DFT results

formula & space group & case & functional & remark & result \\
\hline
Hf$_6$P$_2$TiZr & P4/mmm & - & PBEsol & - & elastic modulus C$_{13}$ 49.97 GPa; elastic modulus C$_{33}$ 263.7 GPa; elastic modulus C$_{44}$ 15.35 GPa; maximum spin magnetic moment on a single atom 0.236 μB; ν (Hill average) 0.345 \\
PbScAuSe$_{3}$ & P2$_{1}$/m & - & MS1 & - & theoretical smallest valence-to-conduction band gap at the same k-point 0.258 eV \\
M'-lutetium tantalate & - & +1.5% biaxial strain in the (010) plane, other dimensions held & SCAN & - & effective mass of electrons 2.13 m_e \\
V$_{2}$GaS$_{4}$ & Fd-3m & - & PBEsol & not the ground state; doubtful: the average over energy may be far from the value at the Fermi level itself, and can even change the other way & density of states within about 0.4 eV of the Fermi energy 0.705 states/eV per atom \\